Simulation summary

crystal; space group; functional; average volume per atom [Å³ per atom]
Al4N3As; P3m1; PET-OMat-S (machine-learned potential); 13.5
Ta3WTiC5; Imm2; DFT (PBEsol); 10.6